Computed values

Calculations on a substitutional Zn impurity at the Ti site (Zn_Ti) in anatase (TiO2) (substitution level 1/10) with PBEsol yield a substitution energy of 9.26 eV.
With PBEsol, we obtain for Na substituting for Sr in orthorhombic SrSnO3 [Pnma] (1 in 8) a substitution energy of 4.96 eV.
With PBEsol, we obtain for Y substituting for La (next to 6 Te) in La4Te3S [R-3m] (1 in 16) a substitution energy of 0.41 eV.
With r2SCAN, we obtain for a substitutional Cu impurity at the Ni site (Cu_Ni) (next to 3 B and 10 Ni) in triclinic Ni3B [P1, no. 1] (substitution level 1/24) a substitution energy of 0.33 eV.
Calculations on Li substituting for Mg in MgAu3Cu [C2/c] (1 in 6) with r²SCAN+rVV10 (remark: doubtful: it includes the strain energy of another functional's geometry) yield a substitution energy of 0.17 eV.
With r2SCAN, we obtain for a substitutional Al impurity at the Fe site (Al_Fe) in cubic ZrFeCo4 [F-43m, no. 216] (substitution level 1/4) a substitution energy of -0.66 eV.
Calculations on a substitutional I impurity at the Te site (I_Te) (site 1 of 2) in monoclinic MgCu2SiSTe3 [Cm, no. 8] (substitution level 1/12) with HSE06 yield a substitution energy of 0.90 eV.
Calculations on a substitutional Nb impurity at the Ta site (Nb_Ta) in a sheet of TaSe2 (substitution level 1/12) with OFR2 (remark: doubtful: it includes the strain energy of another functional's geometry) yield a substitution energy of -0.31 eV.